Computed values

Crystal	Symmetry	System	Functional	Remark	Result	experiment
Ta3ZrBe8	No. 69	-	LDA	-	electronic density of states near the Fermi level (within about 0.4 eV) 0.385 states/eV per atom	-
Fe10CoPt	P-1	-	HSE06	-	electronic density of states near the Fermi level (within about 0.4 eV) 0.383 states/eV per atom; spin polarization near E_F -42.29 %; maximum site-projected spin moment 3.166 μB	-
AuPd2Te6	No. 162	P-31m order with 67% unlike pairs	r²SCAN	-	electronic density of states near the Fermi level (within about 0.4 eV) 0.488 states/eV per atom	-
Ru3Ti2Zr2N7	No. 160	-0.5% biaxial strain in the (0001) plane	PBEsol	-	electronic density of states near the Fermi level (within about 0.4 eV) 0.374 states/eV per atom; energy relative to the unstrained structure 0.903 meV atom⁻¹; ⟨σ_∥⟩ (tension positive) -2.508 GPa	-
Pt6CoCr	No. 99	+1% biaxial strain in the (001) plane	r²SCAN	-	electronic density of states near the Fermi level (within about 0.4 eV) 0.997 states/eV per atom; maximum site-projected spin moment 3.268 μB; energy relative to the unstrained structure 2.854 meV atom⁻¹; ⟨σ_∥⟩ (tension positive) 3.015 GPa	-
Bi2SbS4	Imma	+2% uniaxial strain along [100]	HSE06	-	electronic density of states near the Fermi level (within about 0.4 eV) 0.295 states/eV per atom; energy relative to the unstrained structure 0.601 meV atom⁻¹; longitudinal stress in uniaxial tension (+) or compression (−) 0.298 GPa	-
Ir3MnO8	No. 166	+1% uniaxial strain along [11-20]	rev-vdW-DF2	-	electronic density of states near the Fermi level (within about 0.4 eV) 0.696 states/eV per atom; spin polarization near E_F 1.36 %; maximum site-projected spin moment 2.845 μB; energy relative to the unstrained structure 0.840 meV atom⁻¹; longitudinal stress in uniaxial tension (+) or compression (−) 2.453 GPa	-
Sc5GeSeS4	No. 12	+3.6% biaxial strain in the (010) plane, other dimensions held	r²SCAN	-	electronic density of states near the Fermi level (within about 0.4 eV) 0.252 states/eV per atom; energy relative to the unstrained structure 29.35 meV atom⁻¹; ⟨σ_∥⟩ (tension positive) 5.854 GPa	-
CdCoRhTi	No. 216	-	LDA	-	electronic density of states near the Fermi level (within about 0.4 eV) 0.486 states/eV per atom	-
TaTiO4	No. 13	-	PBEsol	-	electronic density of states near the Fermi level (within about 0.4 eV) 0.463 states/eV per atom; spin polarization near E_F 55.34 %; maximum site-projected spin moment 0.713 μB	-
Nb2TaSiC4	No. 156	P3m1 order with 30% unlike pairs	r²SCAN	-	electronic density of states near the Fermi level (within about 0.4 eV) 0.391 states/eV per atom; total energy minus that of the P3m1 configuration in which 40% of pairs are unlike -4.815 meV atom⁻¹	-
In2Nb3Hf	No. 1	-1% biaxial strain in the (001) plane	PBEsol	-	electronic density of states near the Fermi level (within about 0.4 eV) 0.763 states/eV per atom; energy relative to the unstrained structure 2.583 meV atom⁻¹; ⟨σ_∥⟩ (tension positive) -2.284 GPa	-
W2V6Ti3Ta	No. 166	R-3m order with 38% unlike pairs	PBEsol	-	electronic density of states near the Fermi level (within about 0.4 eV) 1.504 states/eV per atom; energy difference ΔE with respect to the R3m ordered configuration -0.152 meV atom⁻¹	-
Ga2Ni12WTa	No. 139	-	PBEsol	-	electronic density of states near the Fermi level (within about 0.4 eV) 0.550 states/eV per atom	-
Ni5Pt7	No. 25	-	PBEsol	-	electronic density of states near the Fermi level (within about 0.4 eV) 1.443 states/eV per atom; spin polarization near E_F -39.37 %; G_H 92.80 GPa; Young's modulus E in the Hill approximation 248.3 GPa; maximum site-projected spin moment 0.797 μB; Voigt-Reuss-Hill Poisson ratio ν_VRH 0.338	-
Ta2TiO6	C2/m	C2/m order with 67% unlike pairs	LDA	-	electronic density of states near the Fermi level (within about 0.4 eV) 0.522 states/eV per atom; spin polarization near E_F 15.31 %; maximum site-projected spin moment 0.686 μB	-
GaAl5PN2Sb3	No. 8	-	PBEsol	-	electronic density of states near the Fermi level (within about 0.4 eV) 0.140 states/eV per atom	-
Pt2Co9Fe	No. 156	+3% biaxial strain in the (11-20) plane	HSE06	doubtful: the cells may be in different spin or electronic states, so their differences needn't come from the stated change	electronic density of states near the Fermi level (within about 0.4 eV) 0.314 states/eV per atom; spin polarization near E_F -26.75 %; maximum site-projected spin moment 3.171 μB	-
ScCo2C	P6222	-1.2% uniaxial strain along [1-100]	PBEsol	-	electronic density of states near the Fermi level (within about 0.4 eV) 0.871 states/eV per atom; energy relative to the unstrained structure 1.157 meV atom⁻¹; longitudinal stress in uniaxial tension (+) or compression (−) -2.823 GPa	-
W3VSe7Te	No. 156	-	r2SCAN+D3(BJ)	-	electronic density of states near the Fermi level (within about 0.4 eV) 0.088 states/eV per atom; spin polarization near E_F -33.40 %; maximum site-projected spin moment 1.024 μB	-
Ir2Co8Ni	C2/m	-	SOGGA11	-	electronic density of states near the Fermi level (within about 0.4 eV) 1.492 states/eV per atom; spin polarization near E_F -30.34 %; maximum site-projected spin moment 1.617 μB	-
Bi6GeTe3Se2	C2/m	-	PBEsol	-	electronic density of states near the Fermi level (within about 0.4 eV) 0.503 states/eV per atom	-
Sc5Ge3	No. 193	+3% biaxial strain in the (0001) plane, other dimensions held	r²SCAN	doubtful: the average over energy may be far from the value at the Fermi level itself, and can even change the other way	electronic density of states near the Fermi level (within about 0.4 eV) 0.646 states/eV per atom	-
Al7Hg2Y3	No. 166	-	LDA	-	electronic density of states near the Fermi level (within about 0.4 eV) 0.365 states/eV per atom	-
rock-salt InN	No. 225	-	PBEsol	doubtful: the average over energy may be far from the value at the Fermi level itself, and can even change the other way	electronic density of states near the Fermi level (within about 0.4 eV) 0.143 states/eV per atom	-
V2Mo2STe7	No. 156	-	v2-sregTM	-	electronic density of states near the Fermi level (within about 0.4 eV) 0.390 states/eV per atom; spin polarization near E_F 5.14 %; maximum site-projected spin moment 1.060 μB	-
WYO4	No. 88	at 6 GPa	PBEsol	-	electronic density of states near the Fermi level (within about 0.4 eV) 0.634 states/eV per atom	-
MnF3	No. 221	spins ferromagnetic	WC	-	electronic density of states near the Fermi level (within about 0.4 eV) 0.143 states/eV per atom; spin polarization near E_F 99.88 %; maximum site-projected spin moment 3.453 μB	MnF3 (monoclinic, C2/c): ordered moment 4 μB (for Mn, neutron diffraction)
CdHgSe2	P4/mmm	-	PBEsol	-	electronic density of states near the Fermi level (within about 0.4 eV) 0.323 states/eV per atom	-
Hf3Zr2VN6	P3m1	+2% biaxial strain in the (0001) plane	LDA	-	electronic density of states near the Fermi level (within about 0.4 eV) 0.446 states/eV per atom	-
Al12NbHf3	No. 229	on the lattice of Ti3NbAl12	r²SCAN	-	electronic density of states near the Fermi level (within about 0.4 eV) 0.446 states/eV per atom	-
NbSe2	P63/mmc	+3% uniaxial strain along [1-100]	r2SCAN+rVV10	-	electronic density of states near the Fermi level (within about 0.4 eV) 0.610 states/eV per atom	-